At the r²SCAN level, LuAg2In in Fm-3m shows an intrinsic resistivity at 300 K of 18.1 μΩ cm.
According to GGA-PBEsol, CaNi4SiP2 in P4/mmm has an intrinsic resistivity at 300 K of 17.6 μΩ cm.
According to r²SCAN, HfTi<sub>3</sub>N<sub>4</sub> in Pmmm has an intrinsic resistivity at 300 K of 24.8 μΩ cm.
According to r²SCAN, LaPdZn<sub>2</sub>Si in I4mm has an intrinsic resistivity at 300 K of 17.8 μΩ cm.
According to GGA-PBEsol, NiRh<sub>2</sub> in Immm has an intrinsic resistivity at 300 K of 11.6 μΩ cm.
According to r²SCAN, Y2Ni2Si in Immm has an intrinsic resistivity at 300 K of 43.5 μΩ cm.
According to GGA-PBEsol, TiV2C in Cmcm has an intrinsic resistivity at 300 K of 41.3 μΩ cm.
At the GGA-PBEsol level, Mo<sub>3</sub>W<sub>5</sub> in I-4m2 (at the lattice parameters of Nb<sub>3</sub>W<sub>5</sub>) shows an intrinsic resistivity at 300 K of 6.9 μΩ cm.
According to GGA-PBEsol, rock-salt TaC in Fm-3m (+0.75% shear strain between [001] and [110]) has an intrinsic resistivity at 300 K of 15.1 μΩ cm. As measured, unstrained TaC (cubic (A1), Fm-3m) has a resistivity of 25 μΩ cm.
According to r²SCAN, ZrTiZn<sub>2</sub>Si<sub>4</sub> in P4mm has an intrinsic resistivity at 300 K of 42.7 μΩ cm.
According to GGA-PBEsol, Ba<sub>2</sub>Pt in R-3m has an intrinsic resistivity at 300 K of 22.9 μΩ cm.
According to GGA-PBEsol, V<sub>2</sub>InN in R-3m has an intrinsic resistivity at 300 K of 29.4 μΩ cm.
At the r²SCAN level, Nb3Mo3IrAl in R3 (remark: doubtful) shows an intrinsic resistivity at 300 K of 243.9 μΩ cm.
At the r²SCAN level, ZrNbMoN3 in P-3m1 shows an intrinsic resistivity at 300 K of 71.1 μΩ cm.
At the GGA-PBEsol level, Hf<sub>4</sub>GaGeC<sub>2</sub> in P-6m2 shows an intrinsic resistivity at 300 K of 20.6 μΩ cm.
According to GGA-PBEsol, TiVW<sub>6</sub> in P4/mmm has an intrinsic resistivity at 300 K of 4.5 μΩ cm.
According to GGA-PBEsol, Y4SnN2S in P-6m2 has an intrinsic resistivity at 300 K of 25.6 μΩ cm.
At the GGA-PBEsol level, CaCu2Sn in R-3m (on the lattice of CaPd2Sn) shows an intrinsic resistivity at 300 K of 22.2 μΩ cm.
According to r²SCAN, Mg<sub>2</sub>Sc<sub>2</sub>Cu<sub>3</sub> in R-3m has an intrinsic resistivity at 300 K of 29.4 μΩ cm.
According to GGA-PBEsol, SrAu<sub>2</sub>Si<sub>2</sub> in I4/mmm has an intrinsic resistivity at 300 K of 14.9 μΩ cm.
At the GGA-PBEsol level, ZrHf<sub>3</sub>C<sub>4</sub> in Pmmm (at the lattice parameters of ZrNb<sub>3</sub>C<sub>4</sub>) shows an intrinsic resistivity at 300 K of 10.5 μΩ cm.
At the GGA-PBEsol level, ZrTiAg in P4/mmm shows an intrinsic resistivity at 300 K of 40.8 μΩ cm.
According to GGA-PBEsol, Nb4C3N in Cmmm has an intrinsic resistivity at 300 K of 24.7 μΩ cm.
According to GGA-PBEsol, Ag<sub>2</sub>CuAl<sub>3</sub> in P3m1 has an intrinsic resistivity at 300 K of 7.5 μΩ cm.
At the GGA-PBEsol level, Hf<sub>2</sub>CuIn in P4/mmm shows an intrinsic resistivity at 300 K of 41.7 μΩ cm.
At the r²SCAN level, Zr<sub>2</sub>O in P-31m shows an intrinsic resistivity at 300 K of 45.3 μΩ cm.
According to GGA-PBEsol, LaYAgZn in F-43m has an intrinsic resistivity at 300 K of 63.6 μΩ cm.
According to r²SCAN, CaSr<sub>3</sub>Zn<sub>2</sub> in P4mm has an intrinsic resistivity at 300 K of 26.9 μΩ cm.
According to GGA-PBEsol, VW<sub>3</sub> in Immm (at the lattice parameters of TaW<sub>3</sub>) has an intrinsic resistivity at 300 K of 5.4 μΩ cm.
At the r²SCAN level, LaPt in P6<sub>3</sub>/mmc shows an intrinsic resistivity at 300 K of 19.1 μΩ cm.
According to GGA-PBEsol, Heusler LuCu2In in Fm-3m has an intrinsic resistivity at 300 K of 14.0 μΩ cm.
At the r²SCAN level, Ru<sub>5</sub>Pt<sub>3</sub> in Amm2 shows an intrinsic resistivity at 300 K of 23.5 μΩ cm.